Computed values

According to DFT-PBEsol, Sr2ZrTiO6 in Pmm2 (remark: doubtful) has a mean electron effective mass of 0.84 m_e.

At the DFT-r2SCAN level, CaF2 in Pnma (-3% uniaxial strain along [010]) shows a mean electron effective mass of 1.21 m_e.

At the GFN1-xTB (tight binding) level, TiO2(B) in C2/m (remark: doubtful) shows a mean electron effective mass of 2.44 m_e. When TiO2 (anatase, I41/amd) is measured, the electron mass is 1 m_e (smallest effective mass, slightly oxygen-deficient).

According to rSCAN, tetragonal ordered AlP<sub>0.6</sub>As<sub>0.4</sub> in I-4m2 (remark: doubtful) has a mean electron effective mass of 0.33 m_e.

At the DFT-PBEsol level, triclinic YLaSiGeO<sub>7</sub> in P1 (+3.6% (010) biaxial strain) shows a mean electron effective mass of 0.50 m_e.

According to DFT-r2SCAN, hexagonal Ba<sub>3</sub>GaPO<sub>7</sub> in P6<sub>3</sub>mc has a mean electron effective mass of 0.53 m_e.

According to PBEsol+D3(BJ), trigonal GaAl<sub>5</sub>P<sub>3</sub>As<sub>3</sub> in P3m1 (-2% (0001) biaxial strain) has a mean electron effective mass of 0.31 m_e.

According to DFT-PBEsol, monoclinic Ge<sub>2</sub>SiN<sub>4</sub> in Cc (-4.5% (010) biaxial strain, out-of-plane dimension fixed) (remark: doubtful) has a mean electron effective mass of 0.57 m_e.